DFT results

According to DD-r2SCAN, the Mg–H complex (Mg_Ga–Hᵢ) in zinc-blende gallium(III) phosphide in F4̄3m (in its lowest form at each charge) (remark: the pair may not be bound; not checked against measurements) has a transition level above valence band (0/-2) of 1.78 eV, a pressure coefficient of the transition level's height above the valence band (0/-2) of -17 meV/GPa and a pressure coefficient of the transition level's depth below the conduction band (0/-2) of -1 meV/GPa.

At the r2SCAN meta-GGA level, Re on Hf's site in monoclinic HfO2 in P21/c (net spin 1 μB at charge -4 and 0 μB at charge -5) (remark: an unsure charge correction; this method missed its lab check) shows a transition level above valence band (-4/-5) of 4.26 eV and a transition level below conduction band (-4/-5) of 0.32 eV.

At the DD-RSH-CAM level, interstitial Au (Auᵢ) in 4H-silicon carbide in P6₃mc (remark: a lower state may be missing; spin-orbit coupling matters here, and is left out; less sure for a partly filled d or f shell; this method missed its lab check) shows a transition level above valence band (+1/-1) of 2.42 eV and a transition level below conduction band (+1/-1) of 0.91 eV.

According to dielectric-dependent range-separated hybrid r2SCAN, an adatom of Se on the Se face on free-standing monolayer MoSSe (Janus 2H) (remark: a charge is only barely stable; such values missed their lab check) has a transition level above valence band (0/-1) of 2.51 eV, a transition level below conduction band (0/-1) of 0.09 eV and a transition level relative to the vacuum level (0/-1) of -3.83 eV.

At the r2SCAN with HSE06 band edges level, a Zn substitutional (Zn_C) in cubic diamond (carbon) (remark: the host's gap may be too narrow) shows a transition level above valence band (+1/0) of 1.16 eV, a transition level below conduction band (+1/0) of 4.14 eV, a transition level above valence band (0/-1) of 2.11 eV and a transition level below conduction band (0/-1) of 3.19 eV.

At the PBEsol on r2SCAN geometries level, an extra Fe atom in amorphous SiO2 (mean over cells' lowest sites) (remark: not checked against measurements; a learned potential made the glass; inside a band) shows a transition level above valence band (+3/+2) of -0.90 eV.

At the dielectric-dependent range-separated hybrid r2SCAN level, (P_S–V_S) pair, both in one S plane, in free-standing trigonal-prismatic (2H) monolayer MoS₂ (remark: such values missed their lab check) shows a transition level above valence band (-1/-2) of 2.95 eV, a transition level below conduction band (-1/-2) of -0.20 eV and a transition level relative to the vacuum level (-1/-2) of -3.71 eV.

At the r2SCAN with HSE06 band edges + a polaron self-interaction correction level, In incorporated on the Ge sublattice (In_Ge) in rutile germania in P4₂/mnm (remark: the host's gap may be too narrow; this method missed its lab check) shows a transition level above valence band (0/-1) of 0.67 eV and a transition level below conduction band (0/-1) of 3.09 eV.

At the r2SCAN with HSE06 band edges level, Si incorporated on the Ta sublattice (Si_Ta) in tantalum(V) nitride in Cmcm (on the 8f site with 6 N neighbours at a mean 2.09 Å) (remark: this method missed its lab check) shows a transition level above valence band (+3/-1) of 0.97 eV and a transition level below conduction band (+3/-1) of 1.30 eV.

According to r2SCAN+rVV10+SOC, Nb-for-Hf substitution in a freestanding 1T-phase HfSe₂ monolayer (remark: depends on the cell's size; such values missed their lab check) has a transition level above valence band (-1/-2) of 1.04 eV, a transition level below conduction band (-1/-2) of -0.26 eV and a transition level relative to the vacuum level (-1/-2) of -4.68 eV.

According to HISS, Hg incorporated on the Si sublattice (Hg_Si) in β-silicon nitride (net spin 1 μB at charge -1 and 0 μB at charge -2) (remark: this method missed its lab check) has a transition level above valence band (-1/-2) of 1.91 eV and a transition level below conduction band (-1/-2) of 4.72 eV.

At the HSE06 hybrid DFT level, Li incorporated on the Al sublattice (Li_Al) in α-aluminum oxide (in its lowest form at each charge) (remark: not checked against measurements) shows a transition level above valence band (-1/-2) of 1.47 eV, a pressure coefficient of the transition level's height above the valence band (-1/-2) of 2 meV/GPa and a pressure coefficient of the transition level's depth below the conduction band (-1/-2) of 49 meV/GPa.

According to HSE06 hybrid DFT, interstitial Fe (Feᵢ) in ordered Sc₀.₁₂₅Al₀.₈₇₅N in Cm (an ordered alloy) (remark: a lower state may be missing; less sure for a partly filled d or f shell; the host's gap may be too narrow; this method missed its lab check) has a transition level above valence band (+3/+2) of 0.79 eV, a transition level below conduction band (+3/+2) of 4.59 eV, a transition level above valence band (+2/+1) of 2.32 eV, a transition level below conduction band (+2/+1) of 3.06 eV, a transition level above valence band (+1/0) of 4.20 eV and a transition level below conduction band (+1/0) of 1.17 eV.

According to HSE06 hybrid DFT, free-standing 2H-MoSe₂ monolayer containing Cr_Mo beside V_Se (remark: such values missed their lab check) has a transition level above valence band (+1/0) of 0.11 eV, a transition level below conduction band (+1/0) of 1.86 eV, a transition level relative to the vacuum level (+1/0) of -5.61 eV, a transition level above valence band (0/-1) of 1.03 eV, a transition level below conduction band (0/-1) of 0.95 eV and a transition level relative to the vacuum level (0/-1) of -4.70 eV.

At the r2SCAN with HSE06 band edges level, interstitial Co (Coᵢ) in ferroelectric orthorhombic zirconium dioxide (remark: a lower state may be missing; less sure for a partly filled d or f shell; the host's gap may be too narrow) shows a transition level above valence band (+3/+2) of 1.94 eV, a transition level below conduction band (+3/+2) of 3.56 eV, a transition level above valence band (+2/+1) of 2.59 eV, a transition level below conduction band (+2/+1) of 2.91 eV, a transition level above valence band (+1/0) of 3.81 eV and a transition level below conduction band (+1/0) of 1.69 eV.

At the r2SCAN with HSE06 band edges level, N incorporated on the O sublattice (N_O) in indium gallium zinc oxide in R3m (on the 3a site with 3 Ga neighbours at a mean 1.91 Å) (remark: the host's gap may be too narrow; the carriers probably lie mostly on the host's atoms; this method missed its lab check) shows a transition level above valence band (0/-1) of 2.38 eV and a transition level below conduction band (0/-1) of 0.65 eV.

At the rev-vdW-DF2 level, Ta on the W sublattice in 2D Janus WSSe (2H, free-standing monolayer) (remark: such values missed their lab check) shows a transition level above valence band (0/-1) of 0.47 eV, a transition level below conduction band (0/-1) of 1.28 eV and a transition level relative to the vacuum level (0/-1) of -5.17 eV.

At the G0W0@r2SCAN + r2SCAN relaxation energies level, C incorporated on the O sublattice (C_O) in hexagonal lanthana (on the 1a site with 6 La + 6 O neighbours at a mean 2.94 Å) (remark: r2SCAN misplaces the host's 4f levels; an unsure finite-size correction; the host's gap may be too narrow; not converged with the cell's size; not checked against measurements) shows a transition level above valence band (+6/+4) of 1.98 eV.

At the dielectric-dependent range-separated hybrid r2SCAN level, Sb_Ga in free-standing monolayer GaSe (remark: such values missed their lab check) shows a transition level above valence band (+2/+1) of 0.65 eV, a transition level below conduction band (+2/+1) of 3.09 eV, a transition level relative to the vacuum level (+2/+1) of -6.14 eV, a transition level above valence band (+1/0) of 1.30 eV, a transition level below conduction band (+1/0) of 2.44 eV and a transition level relative to the vacuum level (+1/0) of -5.50 eV.

At the dielectric-dependent range-separated hybrid r2SCAN level, Te-site Ti in free-standing 2H-MoTe₂ single layer (remark: the same atoms are lower as another defect; such values missed their lab check) shows a transition level above valence band (0/-1) of 1.62 eV, a transition level below conduction band (0/-1) of 0.28 eV and a transition level relative to the vacuum level (0/-1) of -3.78 eV.

According to r2SCAN meta-GGA, Hf incorporated on the Al sublattice (Hf_Al) in wurtzite aluminum nitride (in its lowest form at each charge) (remark: the spin is unsure; not checked against measurements) has a transition level above valence band (0/-1) of 4.88 eV, a pressure coefficient of the transition level's height above the valence band (0/-1) of 10 meV/GPa and a pressure coefficient of the transition level's depth below the conduction band (0/-1) of 32 meV/GPa.

According to r2SCAN meta-GGA, Mo on Ga's site in wurtzite GaN in P63mc (net spin 0 μB at charge +3 and 1 μB at charge +2) (remark: this method missed its lab check) has a transition level above valence band (+3/+2) of 0.46 eV and a transition level below conduction band (+3/+2) of 1.90 eV.

According to DD-RSH-CAM, interstitial Cl in YAG (Y3Al5O12) in Ia-3d (remark: a lower state may be missing; the host's gap may be too wide; the guest may have taken a host atom's site; this method missed its lab check) has a transition level above valence band (+3/+2) of 1.90 eV, a transition level below conduction band (+3/+2) of 6.19 eV, a transition level above valence band (+2/+1) of 2.98 eV, a transition level below conduction band (+2/+1) of 5.11 eV, a transition level above valence band (+1/-1) of 4.07 eV and a transition level below conduction band (+1/-1) of 4.02 eV.

According to HSEsol, Y incorporated on the Si sublattice (Y_Si) in alpha-quartz silicon dioxide (in its lowest form at each charge) (remark: not checked against measurements) has a transition level above valence band (0/-1) of 1.48 eV, a pressure coefficient of the transition level's height above the valence band (0/-1) of 73 meV/GPa and a pressure coefficient of the transition level's depth below the conduction band (0/-1) of 31 meV/GPa.